Calculated properties

crystal	space group	case	functional	remark	result
Al3 Cd4 Ga1 Y4	Imm2	-	PET-OMat-S (machine-learned potential)	-	volume 23 Å³ per atom
monoclinic WO3	P21/c	Mg substituting for W (site 1 of 2), 1 in 8	DD-r²SCANH	doubtful: the k-mesh, or the interpolation on it, may be too coarse	calculated gap between filled and empty levels 0.559 eV
P1 Sb1 Sn1 Sr2	Cm	-	r2SCAN meta-GGA	-	mean electron mass 0.39 electron masses
BaLaNi2As2	P-3m1	(11-20) surface, 4.1 Å film	GGA-PBEsol	-	density of states within about 0.2 eV of the Fermi level 0.977 states/eV per atom